DFT results

According to AM05, lanthanum fluoride sulfide (space group P6_3/mmc) has a ΔE (vs. P4/nmm phase) of 39.70 meV per atom.
At the RPA@r²SCAN level, InBi (space group F-43m) shows a ΔE (vs. P4/nmm phase) of -2.89 meV per atom.
According to HSE06, TaVGe (space group I4/mmm) (remark: doubtful: it includes the strain energy of another functional's geometry) has a ΔE (vs. P4/nmm phase) of 13.00 meV per atom.